Computed values

Task: estimate the r2SCAN result for N on O's site next to Sc on Hf's site in HfO2 (Pca21) (charge +2, at a 3-fold site of O, C1 symmetry).
Answer: mean distance from N to 2 O neighbours (for the defect's N) 1.468 Å and net spin moment 0 μB

Q: What does r²SCAN ΔSCF on r²SCAN+rVV10 geometries give for a C atom (in CHCoO2; bonded to H, 2 O and Co) of the adsorbed product of the step O-Co(C5H5)* + HCOOH → O-Co(O2CH)* + CpH (earlier: CoCp2 binds at O-H and loses Cp as CpH) on α-cristobalite SiO2(101) with 4.9 single silanols per nm² (coverage 0.61 per nm²) (remark: not checked against measurements; the product may have lower forms)?
A: The initial-state part of the C 1s shift (relative to C bonded to H and 2 O in gaseous HCOOH) is 0.31 eV.